Calculated properties

1. Ba1 Pb1 (space group Cmcm): r2SCAN volume per atom 41.8 A^3/atom